Q: What does DFT (PBE) give for Ti3TaSe8 [P-3m1]?
A: The density of states within about 0.4 eV of the Fermi level is 0.375 states/eV per atom.

Q: What does GFN1-xTB (tight binding) give for Si8CGe7 [Amm2] (uniaxially strained by -2% along [100])?
A: The density of states within about 0.4 eV of the Fermi level is 0.087 states/eV per atom, the energy relative to the unstrained cell is 3.145 meV/atom and the uniaxial stress, positive in tension is -2.376 GPa.

Task: estimate the revTPSS result for VTi3Ge4Si4 [Imm2].
Answer: density of states within about 0.4 eV of the Fermi level 0.645 states/eV per atom

Task: estimate the RPBE result for Sn4Cu9Ag3 [Pm] (uniaxially strained by +4.5% along [001]).
Answer: density of states within about 0.4 eV of the Fermi level 0.281 states/eV per atom and uniaxial stress, positive in tension 2.256 GPa

Q: What does rev-vdW-DF2 give for GaIn4CuS8 [F-43m] (+2% (111) biaxial strain, out-of-plane dimension fixed)?
A: The density of states within about 0.4 eV of the Fermi level is 0.104 states/eV per atom.

Task: estimate the DFT (PBE) result for Hg8NaK3 [P3m1].
Answer: density of states within about 0.4 eV of the Fermi level 0.431 states/eV per atom

Task: estimate the r2SCAN meta-GGA result for NbTiN2 [Imma] (keeping the ZrNbN2 lattice).
Answer: density of states within about 0.4 eV of the Fermi level 0.517 states/eV per atom

Task: estimate the vdW-DF-cx result for Sn2Si4C5Ge [Pm] (uniaxially strained by +2.4% along [100]).
Answer: density of states within about 0.4 eV of the Fermi level 0.097 states/eV per atom

Q: What does r2SCAN meta-GGA give for Mo3Nb2Hf3N8 [Pm] (uniaxially strained by -1.5% along [100])?
A: The density of states within about 0.4 eV of the Fermi level is 0.359 states/eV per atom.

Q: What does DFT (PBEsol) give for Mn2CrS3 [C2/m]?
A: The density of states within about 0.4 eV of the Fermi level is 0.554 states/eV per atom, the spin polarisation near the Fermi level is -27.10 % and the largest spin moment on one atom is 2.889 μB.

Task: estimate the r2SCAN meta-GGA result for TaWC2 [C2/m].
Answer: density of states within about 0.4 eV of the Fermi level 0.368 states/eV per atom

Task: estimate the rev-vdW-DF2 result for WTeO6 [Pmma] (remark: doubtful).
Answer: density of states within about 0.4 eV of the Fermi level 0.140 states/eV per atom